DFT results

Ga2Al2PN3 (P3m1) was studied in PET-MAD-S 1.6 (machine-learned potential), where its formation energy per atom equals -0.7 eV atom⁻¹. Within PET-OMat-S (machine-learned potential), Sr2IrPtIn4 (Amm2, #38) (remark: without LO-TO splitting) is found to have a maximum zone-center phonon frequency (no LO-TO splitting) of 144 1/cm. Mg3Be3Se4Te2 (P3m1) was studied in DFT (r2SCAN), where its CBM effective mass equals 0.24 m_0. SbGa4As5 (R3m, #160) was studied in DFT (r2SCAN) (remark: without LO-TO splitting), where its maximum zone-center phonon frequency (no LO-TO splitting) equals 266 1/cm. CaMnSi2O6 (R-3) (-3% uniaxial strain along [11-20], other dimensions held) was studied in DFT (PBEsol), where its magnetic moment per atom equals 0.5 μB per atom. Sr2Zn2In2Cd3Ga (C2) was studied in N12, where its theoretical band gap equals 0.0 eV. Na2GaI3 (Immm) was studied in DFT (r2SCAN), where its average volume per atom equals 35 Å³/atom. Within DFT (PBEsol), Ge5Sn (I-4m2, #119) (remark: without LO-TO splitting) is found to have a maximum zone-center phonon frequency (no LO-TO splitting) of 265 1/cm. pyrite-type PtN2 (+2.4% biaxial strain in the (001) plane, other dimensions held) was studied in DFT (r2SCAN), where its average nearest-neighbor distance ⟨dNN⟩ equals 1.641 angstrom, its shortest center-to-vertex distance in the N coordination polyhedron equals 1.416 angstrom and its longest N–neighbour distance in the first coordination sphere equals 1.416 angstrom. BaCaW2S8 (I-4, #82) was studied in TASK, where its theoretical band gap equals 1.9 eV. Within r²SCAN+SOC, half-Heusler MgPtSn is found to have an average volume per atom of 21 Å³/atom. Ca2SCl2 (R-3m, #166) was studied in PET-OMat-S+D3(BJ) (machine-learned potential), where its formation energy per atom equals -2.5 eV atom⁻¹.